First-principles data

When AgCuAl (space group Imm2) is calculated with PET-MAD-S 1.6 (machine-learned potential) (remark: doubtful), the lowest ω_opt(Γ) (< 0 if imaginary) is 149.3 cm⁻¹.
When Nb2AsP (space group Imm2) is calculated with LDA, the lowest ω_opt(Γ) (< 0 if imaginary) is 162.3 cm⁻¹.